Q: What does OFR2 give for 2H-NiBaO3 (uniaxial [0001] strain of -3%, laterally clamped)?
A: The E(ε) − E(0) is 10.35 meV/atom and the uniaxial stress σ (positive in tension) is -8.504 GPa.

Task: estimate the SevenNet-0 (machine-learned potential) result for Ga3AlP4 [P-4m2] (+1.5% biaxial strain in the (001) plane).
Answer: E(ε) − E(0) 2.774 meV/atom and mean in-plane stress σ_∥ (positive = tensile) 1.429 GPa

Task: estimate the r2SCAN+D4+SOC result for ThCaRb2O4 [P2/m] (+2.4% isotropic strain within the (010) plane).
Answer: E(ε) − E(0) 9.075 meV/atom and mean in-plane stress σ_∥ (positive = tensile) 3.192 GPa

Q: What does r2SCAN give for Al2InP2As [I-4m2] (-4.5% isotropic strain within the (110) plane)?
A: The E(ε) − E(0) is 37.19 meV/atom and the mean in-plane stress σ_∥ (positive = tensile) is -6.065 GPa.

Task: estimate the PBEsol result for In6WO12 [R-3] (-3% biaxial strain in the (0001) plane).
Answer: E(ε) − E(0) 18.83 meV/atom and mean in-plane stress σ_∥ (positive = tensile) -8.489 GPa

Q: What does rev-vdW-DF2 give for h-BN (+1.2% isotropic strain within the (0001) plane)?
A: The E(ε) − E(0) is 8.257 meV/atom and the mean in-plane stress σ_∥ (positive = tensile) is 12.18 GPa.

Task: estimate the r2SCAN result for Al2GaYN4 [Pmm2] (+2.4% axial strain in the [010] direction).
Answer: E(ε) − E(0) 2.795 meV/atom and uniaxial stress σ (positive in tension) 2.901 GPa

Task: estimate the MACE-MPA-0 (machine-learned potential) result for CuLuO2 [R-3m] (+2% isotropic strain within the (10-10) plane).
Answer: E(ε) − E(0) 9.249 meV/atom and mean in-plane stress σ_∥ (positive = tensile) 4.933 GPa

Task: estimate the r2SCAN result for ferroelectric NbLiO3 (-0.5% isotropic strain within the (0001) plane).
Answer: E(ε) − E(0) 0.382 meV/atom and mean in-plane stress σ_∥ (positive = tensile) -1.172 GPa

Task: estimate the PET-OMat-S (machine-learned potential) result for B2NP [P-4m2] (-1% isotropic strain within the (001) plane).
Answer: E(ε) − E(0) 2.600 meV/atom and mean in-plane stress σ_∥ (positive = tensile) -4.794 GPa

Q: What does rigid-ion Morse (force field) give for monoclinic Sc2O3 (-1.5% axial strain in the [001] direction)?
A: The E(ε) − E(0) is 2.632 meV/atom and the uniaxial stress σ (positive in tension) is -4.785 GPa.

Q: What does PBEsol give for Hf2Ba3O7 [I4/mmm] (+1.5% (100) biaxial strain, out-of-plane dimension fixed)?
A: The E(ε) − E(0) is 6.812 meV/atom and the mean in-plane stress σ_∥ (positive = tensile) is 4.471 GPa.

Task: estimate the PBEsol result for Na2TlInBr4 [P2/m] (-1.5% uniaxial strain along [100]).
Answer: E(ε) − E(0) 0.320 meV/atom and uniaxial stress σ (positive in tension) -0.223 GPa

Q: What does PET-OMAD-S (machine-learned potential) give for Ag3CdPt6 [Pm] (+2.25% (010) biaxial strain, out-of-plane dimension fixed)?
A: The E(ε) − E(0) is 19.83 meV/atom and the mean in-plane stress σ_∥ (positive = tensile) is 8.572 GPa.

Q: What does PBEsol give for 3R-GaAgO2 (-3% (0001) biaxial strain, out-of-plane dimension fixed)?
A: The E(ε) − E(0) is 26.14 meV/atom and the mean in-plane stress σ_∥ (positive = tensile) is -11.77 GPa.

Q: What does r2SCAN give for Cu2InAlSe4 [I-4] (+1.5% biaxial strain in the (001) plane, other dimensions held)?
A: The E(ε) − E(0) is 4.474 meV/atom and the mean in-plane stress σ_∥ (positive = tensile) is 1.992 GPa.

Q: What does PBEsol give for Lu2InSn3O6 [C2/m] (-2% biaxial strain in the (010) plane) (remark: doubtful)?
A: The E(ε) − E(0) is 9.339 meV/atom.

Task: estimate the r2SCAN result for Mg8SeSTe6 [Pm] (+2% uniaxial strain along [010], other dimensions held).
Answer: E(ε) − E(0) 2.358 meV/atom and uniaxial stress σ (positive in tension) 1.196 GPa

Q: What does LDA give for SrSeO4 [I41/a] (-0.75% isotropic strain within the (001) plane)?
A: The E(ε) − E(0) is 0.992 meV/atom and the mean in-plane stress σ_∥ (positive = tensile) is -1.282 GPa.

Q: What does LDA give for CdGaAsS [R3m] (+2% biaxial strain in the (0001) plane)?
A: The E(ε) − E(0) is 7.593 meV/atom and the mean in-plane stress σ_∥ (positive = tensile) is 2.620 GPa.

Q: What does PBEsol give for In2ScYN4 [P4/mmm] (+3.6% isotropic strain within the (001) plane)?
A: The E(ε) − E(0) is 29.72 meV/atom and the mean in-plane stress σ_∥ (positive = tensile) is 9.535 GPa.

Task: estimate the PET-MAD-S 1.6 (machine-learned potential) result for GaRuSr2 [R3m] (-0.75% isotropic strain within the (0001) plane).
Answer: E(ε) − E(0) 1.106 meV/atom and mean in-plane stress σ_∥ (positive = tensile) -0.771 GPa

Q: What does r2SCAN give for Si3Se4 [Pbam] (+1.6% axial strain in the [010] direction)?
A: The E(ε) − E(0) is 0.970 meV/atom and the uniaxial stress σ (positive in tension) is -0.768 GPa.

Q: What does HISS give for D03 Fe3Si (-2.4% axial strain in the [001] direction) (remark: doubtful)?
A: The E(ε) − E(0) is -95.48 meV/atom and the uniaxial stress σ (positive in tension) is 7.235 GPa.

Q: What does MACE-MPA-0 (machine-learned potential) give for AuFe4Zr [F-43m] (-0.5% isotropic strain within the (001) plane)?
A: The E(ε) − E(0) is 0.604 meV/atom and the mean in-plane stress σ_∥ (positive = tensile) is -1.374 GPa.

Q: What does PBEsol give for Mg3BN3 [P4/mmm] (strained +1.2% in shear between [110] and [001])?
A: The E(ε) − E(0) is 0.101 meV/atom and the shearing stress is 0.255 GPa.

Task: estimate the MACE-MPA-0 (machine-learned potential) result for TiO2-II [Pbcn] (-1.5% biaxial strain in the (001) plane, other dimensions held).
Answer: E(ε) − E(0) 6.405 meV/atom and mean in-plane stress σ_∥ (positive = tensile) -6.742 GPa

Task: estimate the PET-OMat-S+D3(BJ) (machine-learned potential) result for Cd2PbRb2Se4 [C2/m] (+3% axial strain in the [010] direction).
Answer: E(ε) − E(0) 3.490 meV/atom and uniaxial stress σ (positive in tension) 1.205 GPa

Task: estimate the MACE-MPA-0 (machine-learned potential) result for ZnBeS2 [P3m1] (uniaxial [1-100] strain of -3%, laterally clamped).
Answer: E(ε) − E(0) 6.545 meV/atom and uniaxial stress σ (positive in tension) -4.131 GPa

Task: estimate the AM05 result for PtTiSi [F-43m] (+1% (001) biaxial strain, out-of-plane dimension fixed).
Answer: E(ε) − E(0) 3.598 meV/atom and mean in-plane stress σ_∥ (positive = tensile) 3.764 GPa

Q: What does MS-PBEl give for Si2N2O [Cmc21] (+3.38% shear strain between [001] and [100])?
A: The E(ε) − E(0) is 2.696 meV/atom and the shearing stress is 2.090 GPa.

Task: estimate the MACE-MPA-0 (machine-learned potential) result for Ta2Pb [I4/mmm] (-1.2% biaxial strain in the (110) plane).
Answer: E(ε) − E(0) 5.970 meV/atom and mean in-plane stress σ_∥ (positive = tensile) -4.286 GPa